DFT results

TPSS gives hafnium substituting for tantalum (site 2 of 2) in YLuTa2O8 (P2, No. 3) (1 in 4) a M_tot per cell of 1 μ_B and a largest atomic spin magnetic moment of 0.204 μ_B.